Computed values

At the PET-OMAD-S (machine-learned potential) level, GeSi7 in R3 shows a mean atomic volume of 18.3 Å³/atom. At the DFT-r2SCAN level, Ba2NbSnO6 in I4/m shows a cell parameter a of 5.926 Å, a cell parameter along the c axis of 8.464 Å, a density of 6.505 g/cc and a mean distance to the closest neighbouring atom of 2.183 Å. According to DFT-PBEsol, MoRuGe2 in P21 has a heat of formation of -0.23 eV per atom. According to DFT-PBE, ordered Hf0.5Zr0.5O2 in P-4m2 has a mean atomic volume of 11.4 Å³/atom. At the DFT-PBEsol level, RbH2PO3Te in Cm shows a static relative permittivity of 6.6. According to optB88-vdW, ZrSSe in P-6m2 (on the lattice of WSSe) has a computed bandgap energy of 0.00 eV. In experiments on ZrSSe (P-3m1), the band gap is 1.46 eV (single crystal, n-type, approximate). According to SevenNet-l3i5+D3(BJ) (machine-learned potential), KNbSe3 in R3m (remark: without LO-TO splitting) has a highest optical phonon frequency at Γ of 263 cm^-1. At the DFT (LDA) level, MgY2O4 in I4/mmm (under an applied pressure of 2 GPa) shows a computed minimum direct band gap of 3.073 eV.